Computed values

Formula, Symmetry, Method, B 2p electron count per atom (filled states), Band center ε_2p − EF of occupied B states [eV]
triclinic Al2InB28, "P1, #1", DFT-r2SCAN, 2.4, -5.78